Simulation summary

| Crystal | Symmetry | System | Theory | ⟨d(C–O)⟩ over 3 O neighbors of the defect C [Å] | net integrated spin magnetization [Bohr magnetons] |
|---|---|---|---|---|---|
| MgO | Fm-3m, #225 | C_O, charge state +4, C_3v symmetry | r²SCAN | 1.467 | 0 |